LiAl7 (Fm-3m) by phonons alone in r2SCAN, at 300 K → mean free path of conduction electrons at room temperature with the r2SCAN meta-GGA 16.8 nm
ScTi3C4 (Pm-3m) by phonons alone in r2SCAN, at 300 K → mean free path of conduction electrons at room temperature with the r2SCAN meta-GGA 13.3 nm
BaC6 (P63/mmc) by phonons alone in r2SCAN, at 300 K → mean free path of conduction electrons at room temperature with the r2SCAN meta-GGA 16.1 nm
Ti4VC5 (I4/m) by phonons alone in r2SCAN, at 300 K → mean free path of conduction electrons at room temperature with the r2SCAN meta-GGA 6.0 nm
Ni2TaAl (Fm-3m) by phonons alone in r2SCAN, at 300 K → mean free path of conduction electrons at room temperature with the r2SCAN meta-GGA 2.2 nm
Li3B2C6 (P6/mmm) by phonons alone in r2SCAN, at 300 K → mean free path of conduction electrons at room temperature with the r2SCAN meta-GGA 31.0 nm
Sc5Co2 (C2/c) by phonons alone in r2SCAN, at 300 K → mean free path of conduction electrons at room temperature with the r2SCAN meta-GGA 1.0 nm
Ni9In7Ga2 (P-62m) by phonons alone in r2SCAN, at 300 K → mean free path of conduction electrons at room temperature with the r2SCAN meta-GGA 14.9 nm
Li2PtAl (F-43m) by phonons alone in r2SCAN, at 300 K → mean free path of conduction electrons at room temperature with the r2SCAN meta-GGA 12.9 nm
LaCu2Al3 (P6/mmm) by phonons alone in r2SCAN, at 300 K → mean free path of conduction electrons at room temperature with the r2SCAN meta-GGA 11.8 nm
Na2BaCaTa4O12 (Immm) by phonons alone in r2SCAN, at 300 K → mean free path of conduction electrons at room temperature with the r2SCAN meta-GGA 11.9 nm
Ca2Pd6Be (Fm-3m) by phonons alone in r2SCAN, at 300 K → mean free path of conduction electrons at room temperature with the r2SCAN meta-GGA 25.9 nm
SrPt3Si (P4mm) by phonons alone in r2SCAN, at 300 K → mean free path of conduction electrons at room temperature with the r2SCAN meta-GGA 30.4 nm
Ti5B4C3 (Cmmm) by phonons alone in r2SCAN, at 300 K → mean free path of conduction electrons at room temperature with the r2SCAN meta-GGA 7.7 nm
ZrCuAl4 (I4/mmm) by phonons alone in r2SCAN, at 300 K → mean free path of conduction electrons at room temperature with the r2SCAN meta-GGA 11.4 nm
LiN2 (R-3m) by phonons alone in r2SCAN, at 300 K → mean free path of conduction electrons at room temperature with the r2SCAN meta-GGA 5.0 nm
Ti4B2C2O (P-3m1) by phonons alone in r2SCAN, at 300 K → mean free path of conduction electrons at room temperature with the r2SCAN meta-GGA 14.8 nm
Ni2CuAl (I4/mmm) by phonons alone in r2SCAN, at 300 K → mean free path of conduction electrons at room temperature with the r2SCAN meta-GGA 25.1 nm
DyAlB4 (Cmmm) by phonons alone in r2SCAN, at 300 K → mean free path of conduction electrons at room temperature with the r2SCAN meta-GGA 24.0 nm
AlB2-type BaGa2 (P6/mmm) by phonons alone in r2SCAN, at 300 K → mean free path of conduction electrons at room temperature with the r2SCAN meta-GGA 3.8 nm
La2NbRh3Be12 (P6/mmm) by phonons alone in r2SCAN, at 300 K → mean free path of conduction electrons at room temperature with the r2SCAN meta-GGA 6.7 nm
lanthanum disilicide (P6/mmm) by phonons alone in r2SCAN, at 300 K → mean free path of conduction electrons at room temperature with the r2SCAN meta-GGA 3.2 nm
YGa2 (P6/mmm) by phonons alone in r2SCAN, at 300 K → mean free path of conduction electrons at room temperature with the r2SCAN meta-GGA 6.1 nm
CrV3N4 (P-6m2) by phonons alone in r2SCAN, at 300 K → mean free path of conduction electrons at room temperature with the r2SCAN meta-GGA 14.3 nm
Sn4Sb3 (R-3m) by phonons alone in r2SCAN, at 300 K → mean free path of conduction electrons at room temperature with the r2SCAN meta-GGA 10.5 nm
ReOs3B4 (P-6m2) by phonons alone in r2SCAN, at 300 K → mean free path of conduction electrons at room temperature with the r2SCAN meta-GGA 11.6 nm
Ti2Be2C3 (R-3m) by phonons alone in r2SCAN, at 300 K → mean free path of conduction electrons at room temperature with the r2SCAN meta-GGA 20.2 nm
Hf8C3N2 (C2/m) by phonons alone in r2SCAN, at 300 K → mean free path of conduction electrons at room temperature with the r2SCAN meta-GGA 5.7 nm
CaCu2Si2 (I4/mmm) by phonons alone in r2SCAN, at 300 K → mean free path of conduction electrons at room temperature with the r2SCAN meta-GGA 14.8 nm
TbPd2PtB (P4mm) by phonons alone in r2SCAN, at 300 K → mean free path of conduction electrons at room temperature with the r2SCAN meta-GGA 21.3 nm
Sc3HfAs4 (Pm-3m) by phonons alone in r2SCAN, at 300 K → mean free path of conduction electrons at room temperature with the r2SCAN meta-GGA 12.6 nm
Ir5Sn6Bi (I4mm) by phonons alone in r2SCAN, at 300 K → mean free path of conduction electrons at room temperature with the r2SCAN meta-GGA 14.2 nm